[r²SCAN+rVV10] Ag5Cd3 [Cmmm]: total magnetic moment per atom = 0.0 Bohr magnetons per atom
[r²SCAN+rVV10] SrIn4 [I4/mmm]: total magnetic moment per atom = 0.0 Bohr magnetons per atom
[rev-vdW-DF2] Bi4As2S3 [P-3m1]: total magnetic moment per atom = 0.0 Bohr magnetons per atom
[DFT-r2SCAN] Ni-Pt compound Ni5Pt6 [No. 1]: total magnetic moment per atom = 0.6 Bohr magnetons per atom